r²SCAN run on sulfur on the scandium sublattice at the (113)[1-10] symmetric tilt CSL boundary (Σ = 11) in the L1_2 phase of Al3Sc, one segregated atom for every 1.11 nm² of boundary (remark: not checked against measurements) finished: Rice-Wang ΔW_sep per solute, most favorable free-surface site on either side of the fracture (< 0 embrittling) = -1.91 eV, work of separation with solute minus that without, per area (solute at the most stable site of either fracture surface) = -0.28 J/m2, free surface segregation energy E_seg (bulk Al3Sc substitutional reference, solute in its lowest-energy site on either fracture surface, exothermic negative) = -3.57 eV
r²SCAN+rVV10 run on adsorbed SiH2Cl2 on a hydroxylated rutile SnO2(110) slab with 4.7 terminal OH and 4.7 bridging OH per square nanometre, not dissociated, surface concentration 0.78E14 cm-2 finished: Bader charge on the adsorbate (net, positive for electron loss) = 0.01 e, vacuum level shift upon adsorption = 0.05 eV
r²SCAN+rVV10 run on clean surface of InGaZnO4 in the amorphous phase, surface In atom (bonded to 4 O, and to Cl of the adsorbate; 1.1 Å below the adsorbate-free surface's top heavy atom) beside intact adsorbed ZnCl2, 0.86 nm⁻² coverage (remark: one small patch, and a learned potential made the glass) finished: smallest bonded In–O distance = 1.97 Å, d_max(In–O) = 2.37 Å, length of the In-Cl bond to the adsorbed species = 2.61 Å
HSE06-D3(BJ)//r²SCAN+rVV10 run on F-terminated β-Ga2O3(010) (11.6 F/nm²), ligand transfer F* + SnCl4 → Cl* + SnFCl3, which hands Cl to a top Ga atom (originally bonded to 3 F and 2 O), 1.37 nm² surface cell (remark: r2SCAN+rVV10 missed its lab check on barriers; a higher saddle may lie on the way; a lower path may exist; the barrier may be largely the molecule's release from another site; the surface is metastable, as it has a lower form) finished: activation barrier relative to the adsorbed state = 0.59 eV, apparent activation barrier relative to the separated reactants = -0.74 eV, reverse activation energy from the adsorbed products = 0.73 eV, overall activation energy with desorption included, taken as the largest climb from any state to a later one = 1.37 eV
HSE06 on r²SCAN geometries run on amorphous In-Ga-Zn oxide (In:Ga:Zn = 2:1:2), O atom (bonded to 3 In at 2.07 to 2.16 Å), defect-free, quenched sample 2 (remark: such values missed their lab check; a learned potential made the glass) finished: ¹⁷O quadrupole coupling constant (C_Q) = 5.29 MHz
DD-PBE0 on HSE06 geometries run on zinc-blende SiGe (F-43m), vacancy of Si next to interstitial H, an ordered alloy, charge -2, spin 1/2, about Cs symmetry, nucleus: Ge with 4 Si at 2.41 to 2.43 Å, 4.17 Å from the atom with the most spin, mean of 2 alike finished: net spin within the atom's Voronoi cell = 0.029 electrons
PBE0-D3(BJ) on r²SCAN+rVV10 geometries run on amorphous phase of As2Se3, reaction As-As + H2O → As-OH + H-As of one molecule with one As-As bond, at one 2.52 Å bond picked for a low transition state, with the attacked As bonded to 2 Se and 1 As, and the leaving As to 2 Se and 1 As at angles of 86° and 96° to the bond (remark: a learned potential made the glass; the highest of 2 saddles) finished: theoretical E_LUMO − E_HOMO at Γ for the TS cell = 2.32 eV
HSE run on beta-Si3N4, point defect Si_i, lowest-energy configuration for each charge state (remark: the spin is unsure; not checked against measurements) finished: V_rel (q = 0) = 5.2 Å3, slope of the defect formation energy versus biaxial strain in the (001) plane (tensile positive) for charge state 0 = -139 meV/%, lowest slope of formation energy vs. tensile strain among defect orientations, uniaxial stress along [100], charge 0 = -139 meV/%, rate of change of the formation energy with uniaxial-stress tensile strain along [100], q = 0, highest value over orientations = 58 meV/%
ωB97M-V//r²SCAN+rVV10 run on 2,2,6,6-tetramethyl-3,5-heptanedione (enol) adsorbed on amorphous SiO2 with 4.1 Si-CH3 per nm², coverage 0.34 per nm², reacted: C12H23O2 (with CH3 from the surface, on Si) (remark: not checked against measurements; one small patch, and a learned potential made the glass; other products may be lower) finished: reactive chemisorption energy, gas-phase reference (negative = exothermic) = -1.54 eV
RPBE//r²SCAN+rVV10 run on AlN (0001) face bearing NH3 on one in four first-layer Al atoms and NH2 on all the others, once F has displaced 9.0 NH2/nm², reaction NH2(surface) + 1/2 F2(g) → F(surface) + 1/2 N2(g) + H2(g), 1.00 nm² surface cell (remark: not checked against measurements; the polar slab has an unscreened field) finished: mean reaction energy between zero coverage and this coverage = -3.47 eV
HSE06 on r²SCAN geometries run on Se-doped InP (F-43m, 7.3×10²⁰ cm⁻³, 3.7% of P sites substituted), without spin-orbit coupling, r2SCAN+rVV10 cell size and shape kept as before doping, periodically spaced neutral dopants (remark: this method missed its lab check; the sampled k-points may miss some valleys) finished: absorption-edge blueshift for the pristine host with as many added electrons and a uniform compensating background = 1.085 eV, Drude effective mass of the pure host with as many conduction electrons on a homogeneous positive background = 0.271 m0, unscreened ħω_p (undoped host, same electron count, jellium background) = 1.92 eV
DD-r²SCAN run on diamond cubic Si, O_i-v_Si complex, net magnetization 1 μB (q = +1), 0 μB (q = 0) (remark: a lower electronic state was found; such values missed their lab check) finished: effective harmonic phonon energy of the q = +1 potential energy curve in the +1/0 configuration coordinate diagram = 16 meV, reorganization energy in charge state 0, from the optimized geometry of charge state +1 = 0.30 eV, Huang–Rhys factor on the q = 0 potential energy surface, starting from the q = +1 structure = 25, effective harmonic phonon energy of the q = 0 potential energy curve in the +1/0 configuration coordinate diagram = 12 meV, luminescence band width at 0 K for capture of an electron by the defect with charge +1 = 0.10 eV